With DFT-LDA, we obtain for Rh2Bi in Fm-3m, cubic a density of states within about 0.4 eV of the Fermi level of 0.548 states/eV per atom. With revPBE+D3(BJ), we obtain for O-site Cl (Cl_O) in copper(II) oxide (CuO) in P4_2/mmc, tetragonal (25% Cl-doped, under +1% (001) epitaxial strain) a density of states within about 0.4 eV of the Fermi level of 0.615 states/eV per atom. With GGA-PBE, we obtain for Ti-site Zr (Zr_Ti) in titanium aluminide (TiAl) in P-6m2, hexagonal (1 out of 18) a density of states within about 0.4 eV of the Fermi level of 1.062 states/eV per atom. With GGA-PBEsol, we obtain for B2 ZrRu in Pm-3m, cubic a density of states within about 0.4 eV of the Fermi level of 0.360 states/eV per atom. Calculations on N substituting for C in rock-salt TiC in Fm-3m (1 in 16) with r²SCAN yield a density of states within about 0.4 eV of the Fermi level of 0.144 states/eV per atom. Calculations on Lu-site Ti (Ti_Lu) in rocksalt lutetium monosulfide (1 out of 16) with r²SCAN yield a density of states within about 0.4 eV of the Fermi level of 0.390 states/eV per atom and a spin polarisation near the Fermi level of 3.25 %. Calculations on a neutral Mo vacancy (V_Mo) (site 4 of 5) in WMo7N8 in Cm, monoclinic (32-atom simulation cell) with SCAN yield a density of states within about 0.4 eV of the Fermi level of 0.402 states/eV per atom. Calculations on TiTaSi2 in P-6m2, hexagonal with SCAN yield a density of states within about 0.4 eV of the Fermi level of 0.423 states/eV per atom.